Calculated properties

| Compound | Space group | Method | Density of states within about 0.4 eV of the Fermi level [states/eV per atom] |
|---|---|---|---|
| Ru<sub>2</sub>Y<sub>4</sub>Mg<sub>3</sub> | P2/m, monoclinic | TM | 0.811 |